{"compound": "monoclinic PbZrLi4O6", "space_group": "C2, no. 5", "method": "AM05", "energy of mixing from Li2ZrO3 and Li2PbO3 in the C2/c structure [meV/atom]": 17.33}